Relaxed structures from a DFT study of Ta substituting for Al at the coincidence interface of NiAl(110) with O-terminated α-quartz SiO2(0001)

They can include metastable forms and reference structures, such as a clean host or a free molecule. Learned potentials proposed many of the starting structures, and made any amorphous part.

A periodic cell (Al91Ni92O96Si40Ta), relaxed in r2SCAN with the first 54 atoms held:
320
Lattice="8.5906 0 0 0 20.2483 0 -0.2055 -1.1179 22.9978" pbc="T T T"
Al 0.323 1.729 0.011
Al 5.979 9.548 0.025
Al 0.394 13.598 -0.001
Ni 4.376 11.595 0.145
Ni 4.623 15.631 0.084
Ni 7.573 15.771 0.084
Al 6.074 5.73 0.183
Ni 1.766 19.882 0.2
Ni 4.412 19.917 0.238
Ni 7.407 20.069 0.189
Ni 7.306 3.6 0.286
Ni 2.131 4.267 0.263
Ni 1.568 7.398 0.301
Ni 7.726 11.599 0.334
Ni 4.506 3.777 0.377
Ni 7.671 7.635 0.387
Ni 3.167 9.546 0.438
Ni 1.755 11.624 0.533
O 2.204 10.683 20.132
Si 1.721 12.199 20.113
Si 6.151 -0.818 20.418
Si 1.805 7.101 20.401
Si 5.924 9.851 20.381
Si 6.051 14.707 20.443
Si 1.688 17.089 20.406
Si 5.831 4.633 20.533
Si 1.35 2.234 20.606
O 5.475 0.411 21.19
O 1.165 8.38 21.202
O 6.087 8.532 21.294
O 2.344 15.921 21.348
O 1.01 3.581 21.419
O 5.422 11.062 21.354
O 6.557 13.489 21.383
O 5.229 15.69 21.448
O 6.41 18.176 21.432
O 2.326 6.003 21.451
Al 2.36 9.73 21.535
O 0.728 17.831 21.503
O 6.87 3.853 21.569
O 1.46 12.817 21.64
O 1.416 0.973 21.668
O 4.889 5.296 21.715
Al -0.101 4.444 22.546
Al 3.287 5 22.596
Al 5.874 12.322 22.563
Al 5.809 16.915 22.613
Al 5.644 0.659 22.918
Al 0.334 8.46 22.94
Al 3.006 16.685 22.894
Al 0.069 16.781 22.876
Al 2.833 0.674 22.972
Al 2.891 12.56 22.989
Ni 1.487 14.754 22.977
Ni 4.695 13.723 1.831
Ni 4.66 17.782 1.836
Ni 7.371 17.805 1.765
Ni 7.426 13.729 1.922
Al 3.173 15.737 1.942
Ni 1.733 17.76 1.903
Ni 7.422 1.643 2.008
Al 0.362 3.648 2.028
Al 0.325 15.727 1.969
Al 6.057 15.75 1.979
Al 0.265 19.811 2.048
Ni 1.717 1.547 2.063
Ni 4.566 1.6 2.075
Ni 7.557 5.649 2.06
Ni 4.49 5.667 2.059
Al 6.005 7.644 2.09
Al 3.196 7.731 2.062
Ni 7.476 9.656 2.065
Al 6.045 11.7 2.07
Ni 1.754 13.699 2.099
Al 3.124 19.802 2.123
Al 6.002 19.853 2.063
Al 3.112 3.581 2.243
Al 5.999 3.652 2.196
Ni 1.766 5.698 2.178
Ni 4.715 9.7 2.204
Al 0.371 7.694 2.276
Ni 1.694 9.712 2.322
Al 0.283 11.704 2.324
Al 3.264 11.677 2.254
Al 0.262 17.753 3.918
Al 3.185 17.755 3.941
Ni 1.747 15.736 3.952
Ni 4.619 15.748 3.984
Ni 7.453 15.729 4.006
Al 6.036 17.771 3.962
Al 0.277 1.576 4.09
Al 3.134 1.56 4.132
Al 6.032 1.577 4.108
Ni 7.491 3.607 4.095
Al 0.315 5.633 4.133
Al 6.022 5.621 4.095
Ni 4.603 7.638 4.099
Ni 7.432 7.632 4.12
Al 0.295 13.731 4.115
Al 3.211 13.729 4.083
Al 6.031 13.728 4.051
Ni 1.682 19.788 4.074
Ni 4.597 19.788 4.067
Ni 7.454 19.798 4.073
Ni 1.681 3.599 4.164
Ni 4.584 3.586 4.151
Al 3.165 5.63 4.158
Ni 1.803 7.669 4.19
Al 0.287 9.681 4.232
Al 3.211 9.679 4.218
Al 6.057 9.67 4.173
Ni 4.658 11.703 4.22
Ni 7.419 11.719 4.23
Ni 1.772 11.696 4.254
Ni 1.717 17.769 5.883
Al 0.351 15.722 6.045
Al 3.132 15.731 6.033
Ni 7.482 17.736 5.984
Ni 4.57 17.769 6.001
Ni 4.591 1.582 6.135
Ni 4.602 5.577 6.14
Ni 7.466 5.619 6.105
Al 6.031 15.732 6.051
Al 0.29 19.785 6.113
Al 3.131 19.798 6.08
Al 6.027 19.785 6.083
Ni 1.677 1.565 6.178
Ni 7.478 1.558 6.177
Al 0.296 3.602 6.185
Al 3.118 3.589 6.156
Al 6.055 3.57 6.156
Ni 1.726 5.656 6.156
Al 3.218 7.643 6.21
Al 6.016 7.626 6.163
Al 0.287 7.661 6.169
Ni 1.763 9.681 6.249
Ni 4.627 9.664 6.246
Ni 7.436 9.671 6.184
Al 3.203 11.687 6.237
Ni 1.76 13.684 6.159
Ni 4.605 13.722 6.154
Ni 7.465 13.721 6.178
Al 0.291 11.69 6.256
Al 6.044 11.717 6.258
Ni 7.586 15.734 8.032
Ni 4.482 15.764 8.029
Al 0.351 17.747 7.954
Al 6.028 17.733 7.971
Al 3.076 17.768 7.954
Al 6.023 1.496 8.141
Al 3.139 1.552 8.101
Ni 4.531 3.565 8.131
Al 3.153 5.618 8.147
Al 6.071 5.577 8.081
Al 0.296 5.666 8.134
Ni 4.54 19.757 8.063
Ni 7.46 19.761 8.135
Al 0.282 1.542 8.228
Ni 7.529 3.548 8.216
Ni 7.369 7.623 8.193
Ni 1.759 7.664 8.151
Al 0.25 9.65 8.184
Al 6.062 9.663 8.199
Al 0.365 13.697 8.17
Al 3.211 13.692 8.201
Al 5.953 13.798 8.24
Ni 1.72 19.804 8.225
Ni 1.708 3.596 8.275
Ni 4.68 7.609 8.324
Al 3.208 9.629 8.265
Ni 1.794 11.68 8.287
Ni 4.619 11.665 8.279
Ni 1.777 15.679 8.281
Ni 7.39 11.747 8.372
Ni 6.067 15.82 9.848
Ni 4.536 17.731 9.765
Ni 7.477 17.798 9.798
Ni 7.485 13.805 9.939
Ni 4.545 1.541 9.999
Ni 7.493 5.464 9.978
Ni 1.702 5.602 9.997
Ni 4.688 5.596 9.956
Ni 1.603 9.682 10.046
Ni 1.675 17.782 9.957
Ni 1.824 1.548 10.056
Ni 7.365 1.585 10.117
Al 5.964 3.539 10.077
Ni 0.23 7.572 10.105
Ni 4.776 9.546 10.107
Ni 7.427 9.549 10.111
Ni 1.806 13.623 10.116
Ni 5.917 19.694 10.178
Al 0.128 -0.419 10.338
Al 3.079 7.641 10.341
Al 0.246 15.831 10.322
Al 3.285 15.791 10.341
Al 3.259 11.552 10.356
Al 0.286 11.749 10.351
Al 3.215 3.617 10.469
Al 3.291 19.716 10.45
Al 0.37 3.508 10.598
Al 6.042 11.66 10.615
Ta 6.219 7.479 10.711
O 4.554 12.317 11.638
O 3.152 14.52 11.641
Al 5.995 17.489 11.659
O 7.624 11.476 11.773
O 0.201 15.325 12.034
Al 5.531 0.902 12.086
O 2.671 8.066 12.223
Al 0.844 8.167 12.18
Al 1.359 18.345 12.177
O 0.315 -0.445 12.316
O 0.503 4.243 12.26
O 3.538 4.153 12.278
Al 5.147 5.325 12.276
O 6.975 5.83 12.311
O 2.912 19.197 12.527
O 7.106 1.434 12.65
Si 3.937 13.498 12.645
O 4.992 7.079 12.725
O 4.618 17.166 12.715
O 7.234 17.369 12.884
Si 8.283 5.302 13.123
O 0.435 9.535 13.139
O 4.485 1.769 13.181
Si 8.113 10.836 13.224
Si 8.206 16.172 13.239
Si 8.277 0.642 13.377
Si 3.793 7.921 13.393
Si 4.023 18.436 13.439
Si 3.959 3.197 13.527
O 5.122 14.267 13.468
O 0.621 6.651 13.665
O 2.939 12.724 13.701
O 0.988 17.229 13.687
O 5.229 19.534 13.729
O 0.795 1.686 13.92
O 5.214 4.297 13.926
O 0.36 12.033 13.931
O 4.376 9.298 13.992
O 6.751 10.449 13.989
O 7.551 15.18 14.35
O 7.732 4.663 14.529
O 3.083 7.054 14.572
O 7.655 -0.172 14.656
O 2.904 3.095 14.731
Si 1.766 12.211 14.72
Si 6.073 14.591 14.758
O 3.285 17.958 14.806
Si 5.674 9.685 14.89
Si 6.157 -0.585 15.091
Si 1.549 6.909 15.075
Si 1.814 17.395 15.138
Si 1.704 2.093 15.183
Si 6.286 4.447 15.2
O 2.059 10.791 15.463
O 6.228 13.189 15.543
O 6.268 8.322 15.552
O 1.736 15.923 15.707
O 2.211 0.703 15.824
O 1.101 8.29 15.781
O 5.43 15.69 15.769
O 6.125 18.255 15.84
O 1.571 13.314 15.879
O 5.471 0.562 15.985
O 6.181 3.103 16.049
O 1.474 5.632 16.041
O 5.822 5.739 16.026
O 5.252 10.722 16.037
O 1.139 18.489 16.096
O 0.94 2.984 16.3
Si 1.574 9.673 16.54
Si 6.048 7.201 16.698
Si 5.716 12.138 16.66
Si 1.589 14.676 16.72
Si 5.747 16.958 16.73
Si 1.702 -0.43 16.86
Si 5.674 1.84 16.937
Si 1.247 4.38 17.059
O 0.343 10.219 17.446
O 4.389 12.669 17.396
O 2.837 9.306 17.464
O 0.204 14.791 17.544
O 4.26 2.221 17.619
O 7.377 7.106 17.621
O 4.746 7.526 17.578
O 4.401 17.224 17.596
O 0.457 0.138 17.689
O 6.93 11.924 17.682
O 2.884 14.774 17.672
O 7.046 16.725 17.667
O 2.977 -0.804 17.757
O -0.114 4.693 17.884
O 6.776 1.49 18.04
O 2.57 4.221 18.007
Si 3.858 8.561 18.454
Si 8.058 11.114 18.493
Si 3.842 13.745 18.457
Si 8.138 15.903 18.526
Si 3.87 18.393 18.595
Si 3.598 3.178 18.74
Si 7.948 6.011 18.671
Si 8.033 0.784 18.752
O 0.798 16.764 19.088
O 4.817 9.61 19.205
O 0.386 12.258 19.204
O 5.117 14.419 19.158
O 5.208 19.067 19.155
O 0.648 6.574 19.427
O 0.179 1.973 19.544
O 4.838 3.893 19.506
O 3.048 7.684 19.549
O 7.331 10.201 19.614
O 2.93 13.101 19.594
O 6.742 5.639 19.674
O 7.577 -0.379 19.764
O 2.763 2.322 19.821
O 7.417 15.32 19.834
O 2.962 17.904 19.831

A periodic cell (Al91Ni92O96Si40Ta), relaxed in r2SCAN with the first 54 atoms held:
320
Lattice="8.5906 0 0 0 20.2483 0 -0.2055 -1.1179 22.9978" pbc="T T T"
Al 0.323 1.729 0.011
Al 5.979 9.548 0.025
Al 0.394 13.598 -0.001
Ni 4.376 11.595 0.145
Ni 4.623 15.631 0.084
Ni 7.573 15.771 0.084
Al 6.074 5.73 0.183
Ni 1.766 19.882 0.2
Ni 4.412 19.917 0.238
Ni 7.407 20.069 0.189
Ni 7.306 3.6 0.286
Ni 2.131 4.267 0.263
Ni 1.568 7.398 0.301
Ni 7.726 11.599 0.334
Ni 4.506 3.777 0.377
Ni 7.671 7.635 0.387
Ni 3.167 9.546 0.438
Ni 1.755 11.624 0.533
O 2.204 10.683 20.132
Si 1.721 12.199 20.113
Si 6.151 -0.818 20.418
Si 1.805 7.101 20.401
Si 5.924 9.851 20.381
Si 6.051 14.707 20.443
Si 1.688 17.089 20.406
Si 5.831 4.633 20.533
Si 1.35 2.234 20.606
O 5.475 0.411 21.19
O 1.165 8.38 21.202
O 6.087 8.532 21.294
O 2.344 15.921 21.348
O 1.01 3.581 21.419
O 5.422 11.062 21.354
O 6.557 13.489 21.383
O 5.229 15.69 21.448
O 6.41 18.176 21.432
O 2.326 6.003 21.451
Al 2.36 9.73 21.535
O 0.728 17.831 21.503
O 6.87 3.853 21.569
O 1.46 12.817 21.64
O 1.416 0.973 21.668
O 4.889 5.296 21.715
Al -0.101 4.444 22.546
Al 3.287 5 22.596
Al 5.874 12.322 22.563
Al 5.809 16.915 22.613
Al 5.644 0.659 22.918
Al 0.334 8.46 22.94
Al 3.006 16.685 22.894
Al 0.069 16.781 22.876
Al 2.833 0.674 22.972
Al 2.891 12.56 22.989
Ni 1.487 14.754 22.977
Ni 4.698 13.743 1.825
Ni 4.658 17.802 1.839
Ni 7.374 17.82 1.773
Ni 7.425 13.746 1.922
Al 3.175 15.756 1.945
Ni 1.735 17.778 1.901
Ni 7.418 1.656 1.989
Al 0.36 3.665 2.024
Al 3.196 7.744 2.046
Ni 7.481 9.674 2.039
Al 0.325 15.747 1.972
Al 6.055 15.771 1.981
Al 0.267 19.83 2.035
Al 6 19.872 2.05
Ni 1.721 1.566 2.05
Ni 4.563 1.621 2.059
Ni 4.492 5.68 2.06
Ni 7.557 5.664 2.063
Al 6.004 7.659 2.072
Al 6.046 11.725 2.061
Ni 1.756 13.722 2.096
Al 3.122 19.822 2.114
Al 3.112 3.606 2.244
Al 6.003 3.675 2.195
Ni 1.76 5.71 2.177
Ni 4.723 9.722 2.171
Al 3.269 11.709 2.245
Al 0.372 7.714 2.258
Ni 1.688 9.737 2.301
Al 0.282 11.738 2.313
Al 0.27 17.788 3.918
Al 3.179 17.791 3.942
Ni 1.75 15.768 3.962
Ni 4.618 15.798 3.992
Ni 7.453 15.78 4.008
Al 6.036 17.808 3.961
Ni 4.597 19.823 4.042
Ni 7.455 19.832 4.044
Al 0.277 1.615 4.058
Al 3.136 1.604 4.11
Al 6.031 1.617 4.079
Ni 7.492 3.643 4.105
Al 0.307 5.669 4.137
Al 6.04 5.657 4.095
Ni 4.605 7.669 4.057
Ni 7.439 7.671 4.089
Al 6.064 9.714 4.13
Al 0.295 13.776 4.113
Al 3.218 13.772 4.085
Al 6.029 13.778 4.05
Ni 1.682 19.829 4.055
Ni 1.673 3.639 4.162
Ni 4.589 3.635 4.152
Al 3.155 5.667 4.155
Ni 1.795 7.707 4.152
Al 0.282 9.727 4.192
Al 3.217 9.721 4.173
Ni 1.776 11.74 4.225
Ni 4.667 11.742 4.203
Ni 7.417 11.775 4.208
Ni 1.716 17.831 5.894
Al 3.136 15.794 6.046
Ni 4.566 17.835 5.996
Ni 7.488 17.79 5.985
Al 6.037 19.843 6.045
Al 3.132 19.86 6.05
Ni 1.674 1.621 6.131
Ni 4.601 1.64 6.089
Ni 7.476 1.616 6.115
Al 3.116 3.653 6.138
Ni 4.618 5.642 6.118
Al 0.307 7.719 6.131
Al 3.198 7.706 6.12
Al 6.021 7.685 6.094
Ni 7.447 9.731 6.128
Al 0.356 15.784 6.052
Al 6.025 15.799 6.059
Al 0.283 19.841 6.077
Al 6.063 3.645 6.155
Al 0.299 3.668 6.19
Ni 1.689 5.712 6.169
Ni 7.494 5.683 6.169
Ni 4.644 9.731 6.18
Ni 1.751 9.756 6.174
Al 0.285 11.77 6.223
Al 3.212 11.764 6.199
Al 6.056 11.79 6.237
Ni 1.765 13.746 6.157
Ni 4.617 13.788 6.171
Ni 7.457 13.798 6.178
Ni 7.413 7.721 8.05
Ni 7.587 15.822 8.035
Al 0.352 17.829 7.972
Al 6.022 17.815 7.957
Al 3.076 17.861 7.955
Ni 4.572 19.855 7.998
Al 3.135 1.637 8.057
Al 6.04 1.595 8.088
Ni 4.527 3.665 8.109
Al 3.157 5.7 8.065
Al 6.058 5.678 8.112
Ni 4.606 7.717 8.112
Ni 1.799 7.752 8.095
Al 0.268 9.744 8.118
Al 3.21 9.747 8.136
Al 6.075 9.761 8.135
Ni 4.473 15.85 8.054
Ni 7.466 19.85 8.097
Ni 1.687 -0.355 8.151
Al 0.279 1.643 8.169
Ni 7.545 3.687 8.223
Ni 1.783 11.787 8.221
Al 0.359 13.788 8.16
Al 3.21 13.782 8.206
Ni 1.716 3.694 8.268
Al 0.27 5.751 8.299
Ni 4.635 11.774 8.252
Al 5.966 13.891 8.263
Ni 1.787 15.772 8.315
Ni 7.392 11.837 8.38
Ni 6.062 15.912 9.849
Ni 4.543 17.83 9.759
Ni 7.442 17.902 9.793
Ni 4.566 1.659 9.925
Ni 1.693 9.822 9.949
Ni 1.787 1.657 10.009
Ni 7.409 1.682 10.044
Al 5.986 3.616 10.018
Ni 1.899 5.724 9.996
Ni 4.577 5.817 9.983
Ni 0.294 7.669 9.986
Ni 4.682 9.737 9.983
Ni 7.504 9.671 10.037
Ni 7.511 13.895 9.966
Ni 1.693 17.908 9.984
Ni 5.926 -0.449 10.138
Ni 1.783 13.716 10.112
Al 3.265 -0.388 10.166
Ni 7.242 5.662 10.237
Al 6.079 7.777 10.157
Al 3.239 11.685 10.328
Al 0.242 15.974 10.291
Al 0.116 -0.333 10.361
Al 3.244 3.692 10.436
Al 3.126 7.811 10.382
Al 0.291 11.799 10.36
Al 3.283 15.899 10.416
Al 0.373 3.68 10.565
Al 6.038 11.778 10.604
O 4.526 12.396 11.627
O 3.11 14.586 11.674
Al 5.982 17.65 11.684
O 7.571 11.549 11.79
Al 0.992 8.706 11.893
O 0.082 15.343 11.949
Al 5.561 0.998 11.978
Ta 5.225 5.413 12.185
Al 1.346 18.419 12.242
O 0.238 -0.402 12.305
O 3.634 4.065 12.297
O 0.605 4.203 12.286
O 2.67 8.148 12.322
O 7.104 5.695 12.48
O 4.492 17.218 12.532
O 7.056 1.483 12.736
Si 3.892 13.542 12.666
O 7.141 17.345 12.943
O 2.725 19.172 12.976
O 4.401 1.623 13.122
O 4.84 6.977 13.098
O 0.342 9.606 13.181
Si 8.15 16.154 13.218
Si 8.414 5.152 13.298
Si 8.04 10.926 13.256
Si 8.221 0.648 13.422
O 5.07 14.297 13.502
Si 3.946 18.319 13.549
Si 3.993 3.064 13.556
Si 3.676 7.99 13.58
O 2.901 12.735 13.707
O 0.936 17.151 13.67
O 0.632 6.445 13.911
O 5.187 19.342 13.853
O 0.745 1.667 13.996
O 5.271 4.068 14.011
O 4.365 9.361 14.048
O 6.693 10.545 14.038
O 0.324 12.1 13.955
O 7.538 15.115 14.309
O 7.789 4.41 14.621
O 7.622 -0.222 14.669
O 2.895 3.043 14.717
Si 1.743 12.193 14.738
O 2.978 7.223 14.804
Si 6.064 14.573 14.77
Si 5.674 9.707 14.941
O 3.354 17.553 14.87
Si 6.134 -0.634 15.145
Si 1.787 17.278 15.122
Si 1.695 2.068 15.226
Si 1.457 6.906 15.248
Si 6.321 4.34 15.274
O 2.013 10.74 15.43
O 6.201 13.162 15.54
O 6.281 8.328 15.551
O 1.52 15.851 15.749
O 5.473 15.681 15.795
O 2.229 0.695 15.868
O 5.865 5.732 15.938
O 0.932 8.293 15.9
O 5.456 0.58 15.964
O 1.585 13.24 15.951
O 6.154 18.276 16.013
O 1.186 18.477 16
O 5.271 10.694 16.137
O 6.178 3.112 16.267
O 1.507 5.667 16.272
O 0.983 2.974 16.364
Si 1.53 9.667 16.565
Si 6.059 7.174 16.667
Si 5.707 12.143 16.695
Si 1.729 -0.49 16.839
Si 1.55 14.614 16.77
Si 5.777 16.92 16.795
Si 5.667 1.772 17.013
Si 1.257 4.346 17.173
O 4.368 12.679 17.402
O 2.823 9.284 17.452
O 0.345 10.292 17.476
O 7.38 7.043 17.599
O 4.759 7.508 17.558
O 0.49 0.026 17.717
O 4.248 2.111 17.707
O 6.915 11.985 17.734
O 0.205 14.667 17.662
O 2.882 14.79 17.663
O 7.096 16.654 17.687
O 4.449 17.13 17.702
O 3.014 19.351 17.706
O -0.118 4.622 17.993
O 6.783 1.358 18.074
O 2.584 4.161 18.107
Si 3.862 8.543 18.434
Si 8.042 11.154 18.521
Si 3.835 13.764 18.458
Si 8.164 15.849 18.569
Si 3.892 18.351 18.613
Si 7.943 5.99 18.691
Si 8.076 0.71 18.766
Si 3.622 3.115 18.799
O 0.827 16.735 19.083
O 4.817 9.59 19.203
O 5.125 14.421 19.154
O 5.215 19.074 19.152
O 0.365 12.28 19.254
O 0.635 6.583 19.438
O 0.226 1.938 19.505
O 4.879 3.849 19.512
O 3.048 7.672 19.538
O 7.327 10.208 19.621
O 2.921 13.115 19.593
O 6.724 5.668 19.698
O 7.611 -0.409 19.82
O 2.805 2.291 19.911
O 7.431 15.337 19.897
O 2.962 17.924 19.858

A periodic cell (Al91Ni92O96Si40Ta), relaxed in r2SCAN with the first 54 atoms held:
320
Lattice="8.5906 0 0 0 20.2483 0 -0.2055 -1.1179 22.9978" pbc="T T T"
Al 0.323 1.729 0.011
Al 5.979 9.548 0.025
Al 0.394 13.598 -0.001
Ni 4.376 11.595 0.145
Ni 4.623 15.631 0.084
Ni 7.573 15.771 0.084
Al 6.074 5.73 0.183
Ni 1.766 19.882 0.2
Ni 4.412 19.917 0.238
Ni 7.407 20.069 0.189
Ni 7.306 3.6 0.286
Ni 2.131 4.267 0.263
Ni 1.568 7.398 0.301
Ni 7.726 11.599 0.334
Ni 4.506 3.777 0.377
Ni 7.671 7.635 0.387
Ni 3.167 9.546 0.438
Ni 1.755 11.624 0.533
O 2.204 10.683 20.132
Si 1.721 12.199 20.113
Si 6.151 -0.818 20.418
Si 1.805 7.101 20.401
Si 5.924 9.851 20.381
Si 6.051 14.707 20.443
Si 1.688 17.089 20.406
Si 5.831 4.633 20.533
Si 1.35 2.234 20.606
O 5.475 0.411 21.19
O 1.165 8.38 21.202
O 6.087 8.532 21.294
O 2.344 15.921 21.348
O 1.01 3.581 21.419
O 5.422 11.062 21.354
O 6.557 13.489 21.383
O 5.229 15.69 21.448
O 6.41 18.176 21.432
O 2.326 6.003 21.451
Al 2.36 9.73 21.535
O 0.728 17.831 21.503
O 6.87 3.853 21.569
O 1.46 12.817 21.64
O 1.416 0.973 21.668
O 4.889 5.296 21.715
Al -0.101 4.444 22.546
Al 3.287 5 22.596
Al 5.874 12.322 22.563
Al 5.809 16.915 22.613
Al 5.644 0.659 22.918
Al 0.334 8.46 22.94
Al 3.006 16.685 22.894
Al 0.069 16.781 22.876
Al 2.833 0.674 22.972
Al 2.891 12.56 22.989
Ni 1.487 14.754 22.977
Ni 4.697 13.742 1.828
Ni 4.66 17.799 1.848
Ni 7.375 17.82 1.785
Ni 7.423 13.745 1.922
Al 3.177 15.757 1.95
Ni 1.735 17.777 1.918
Ni 1.723 1.563 2.049
Ni 7.418 1.662 1.991
Al 0.365 3.668 2.018
Al 0.322 15.749 1.981
Al 6.056 15.771 1.988
Al 0.266 19.827 2.04
Ni 4.566 1.621 2.051
Ni 4.495 5.679 2.069
Ni 7.557 5.664 2.066
Al 3.196 7.746 2.058
Al 6.005 7.662 2.082
Ni 7.479 9.677 2.059
Al 6.044 11.723 2.064
Ni 1.756 13.722 2.098
Al 3.127 19.818 2.117
Al 6.001 19.871 2.054
Al 3.113 3.607 2.239
Al 6 3.679 2.193
Ni 1.761 5.714 2.178
Ni 4.718 9.725 2.189
Al 3.267 11.707 2.249
Al 0.372 7.718 2.265
Ni 1.692 9.739 2.314
Al 0.283 11.736 2.317
Al 0.26 17.788 3.949
Al 0.278 1.616 4.05
Ni 1.758 15.777 3.97
Ni 4.623 15.793 4.004
Ni 7.44 15.776 4.025
Al 3.199 17.793 3.963
Al 6.032 17.809 3.996
Ni 7.446 19.833 4.048
Al 3.142 1.606 4.1
Al 6.032 1.623 4.081
Ni 4.583 3.649 4.145
Ni 7.499 3.649 4.085
Al 0.317 5.674 4.14
Al 6.034 5.666 4.1
Ni 4.607 7.677 4.082
Ni 7.44 7.672 4.106
Al 0.288 13.779 4.11
Al 3.222 13.772 4.085
Al 6.025 13.774 4.061
Ni 1.69 19.825 4.053
Ni 4.606 19.831 4.052
Ni 1.681 3.639 4.156
Al 3.157 5.677 4.159
Ni 1.793 7.71 4.171
Al 0.285 9.727 4.215
Al 3.209 9.722 4.2
Al 6.064 9.71 4.158
Ni 1.773 11.746 4.236
Ni 4.662 11.731 4.208
Ni 7.415 11.765 4.208
Ni 1.738 17.838 5.899
Al 0.349 15.79 6.047
Ni 1.676 1.633 6.109
Ni 7.49 1.643 6.106
Ni 4.596 1.686 6.072
Al 3.117 3.671 6.141
Al 6.065 3.663 6.136
Ni 4.604 5.659 6.146
Ni 7.486 5.695 6.139
Al 6.027 7.693 6.128
Ni 1.766 13.753 6.132
Al 3.144 15.802 6.066
Al 6.016 15.804 6.117
Ni 4.598 17.848 6.092
Ni 7.441 17.796 6.067
Al 0.281 19.843 6.063
Al 3.141 19.868 6.053
Al 6.042 19.852 6.083
Al 0.303 3.685 6.178
Ni 1.713 5.715 6.183
Al 0.306 7.725 6.159
Al 3.194 7.711 6.155
Ni 4.637 9.725 6.216
Ni 7.454 9.732 6.175
Ni 1.739 9.758 6.221
Al 0.287 11.759 6.232
Al 3.204 11.752 6.216
Al 6.047 11.782 6.243
Ni 4.609 13.778 6.17
Ni 7.448 13.788 6.168
Al 0.391 17.826 7.936
Ni 4.539 -0.357 8.022
Al 3.134 1.669 8.044
Al 3.083 17.872 8.013
Ni 7.543 -0.362 8.132
Ni 1.685 -0.328 8.118
Al 6.038 1.599 8.052
Ni 4.549 3.67 8.105
Al 3.155 5.7 8.144
Al 6.079 5.688 8.101
Ni 1.783 7.74 8.135
Ni 7.432 7.734 8.127
Al 0.356 13.745 8.13
Ni 4.409 15.821 8.135
Ni 7.641 15.807 8.073
Al 0.299 1.688 8.162
Ni 7.527 3.685 8.206
Al 0.276 5.747 8.22
Ni 4.604 7.704 8.156
Al 0.276 9.741 8.203
Al 3.191 9.726 8.19
Al 6.063 9.746 8.172
Al 3.193 13.731 8.2
Ni 1.721 3.709 8.269
Ni 1.78 11.747 8.257
Ni 4.634 11.747 8.269
Al 5.958 13.898 8.274
Ni 1.758 15.73 8.283
Ta 6.013 17.827 8.3
Ni 7.384 11.825 8.357
Ni 4.595 1.671 9.909
Ni 6.082 15.959 9.868
Ni 7.77 17.979 9.942
Ni 1.811 1.703 9.995
Ni 7.347 1.71 10.013
Al 5.976 3.667 10.044
Ni 1.754 5.707 10.026
Ni 4.665 5.747 9.958
Ni 4.667 9.681 10.027
Ni 7.534 13.835 9.965
Ni 1.666 17.902 9.988
Ni 5.937 -0.458 10.099
Ni 7.401 5.638 10.142
Ni 0.306 7.671 10.058
Ni 7.432 9.643 10.099
Ni 1.72 9.727 10.052
Ni 1.733 13.66 10.088
Ni 4.254 17.757 10.054
Al 3.209 -0.326 10.16
Al 6.08 7.701 10.23
Al 3.239 11.643 10.346
Al 0.29 11.748 10.333
Al 3.193 15.707 10.344
Al 0.269 15.896 10.32
Al 0.202 -0.173 10.398
Al 3.139 7.712 10.425
Al 3.241 3.737 10.468
Al 0.374 3.632 10.607
Al 6.024 11.776 10.569
O 4.545 12.375 11.633
Al 6.114 17.788 11.607
O 7.611 11.291 11.7
O 3.096 14.542 11.72
Al 5.574 1.061 11.98
O 0.031 15.297 11.978
Al 0.923 8.008 12.216
Al 1.254 18.428 12.236
O 0.202 -0.358 12.325
O 0.632 4.178 12.32
O 3.629 4.156 12.252
Al 5.251 5.383 12.288
O 7.058 5.583 12.306
O 2.75 7.95 12.301
O 4.498 17.416 12.261
Si 3.91 13.508 12.685
O 7.034 1.528 12.807
O 7.078 17.311 12.973
O 2.652 19.185 12.955
O 4.383 1.703 13.076
O 0.434 9.403 13.096
Si 8.332 5.171 13.192
O 4.967 6.831 13.168
Si 8.125 10.71 13.182
Si 8.114 16.135 13.235
Si 3.929 18.36 13.432
Si 8.2 0.676 13.463
Si 3.984 3.162 13.496
O 5.081 14.298 13.503
Si 3.807 7.817 13.552
O 0.614 6.59 13.702
O 2.943 12.689 13.729
O 0.897 17.147 13.652
O 0.389 11.935 13.824
O 5.157 19.365 13.827
O 5.283 4.149 13.937
O 0.752 1.667 14.013
O 4.404 9.254 14
O 6.786 10.39 14.005
O 7.534 15.108 14.351
O 7.779 4.579 14.611
O 7.597 -0.231 14.683
O 2.908 3.089 14.691
Si 1.741 12.142 14.699
O 3.391 17.447 14.684
O 2.968 7.173 14.776
Si 6.06 14.549 14.789
Si 5.699 9.624 14.898
Si 6.1 -0.649 15.135
Si 1.83 17.26 15.056
Si 1.732 2.094 15.208
Si 6.299 4.37 15.224
Si 1.44 6.921 15.171
O 2.026 10.728 15.454
O 6.197 13.124 15.527
O 6.288 8.27 15.573
O 1.551 15.857 15.73
O 5.459 15.635 15.829
O 2.276 0.731 15.869
O 0.923 8.289 15.858
O 1.483 13.238 15.857
O 1.3 18.494 15.932
O 5.42 0.539 15.984
O 5.814 5.673 16.031
O 6.121 18.236 15.964
O 6.212 3.059 16.126
O 1.392 5.64 16.131
O 5.281 10.66 16.054
O 0.98 2.971 16.343
Si 1.538 9.64 16.564
Si 6.049 7.134 16.696
Si 5.715 12.084 16.668
Si 1.539 14.59 16.717
Si 1.765 -0.469 16.815
Si 5.763 16.903 16.792
Si 5.681 1.783 16.964
Si 1.244 4.358 17.119
O 2.827 9.239 17.443
O 4.394 12.606 17.421
O 0.365 10.245 17.499
O 7.387 7.033 17.608
O 4.766 7.486 17.6
O 0.21 14.678 17.632
O 2.893 14.705 17.589
O 0.497 0.009 17.682
O 4.279 2.172 17.672
O 6.934 11.924 17.693
O 7.09 16.664 17.683
O 4.429 17.13 17.689
O 3.028 19.375 17.714
O 6.809 1.382 18.024
O 2.596 4.212 18.031
O -0.103 4.62 17.987
Si 3.869 8.535 18.447
Si 3.847 13.722 18.44
Si 8.056 11.126 18.519
Si 8.166 15.848 18.554
Si 3.889 18.354 18.611
Si 8.082 0.707 18.733
Si 7.954 5.981 18.692
Si 3.616 3.161 18.758
O 0.828 16.726 19.083
O 4.819 9.6 19.199
O 0.368 12.27 19.242
O 5.118 14.409 19.153
O 5.216 19.06 19.157
O 0.651 6.581 19.425
O 0.229 1.918 19.504
O 4.862 3.885 19.502
O 3.058 7.684 19.566
O 7.333 10.204 19.633
O 2.917 13.115 19.587
O 6.746 5.659 19.711
O 7.598 -0.408 19.788
O 2.785 2.334 19.864
O 7.428 15.326 19.878
O 2.957 17.926 19.854
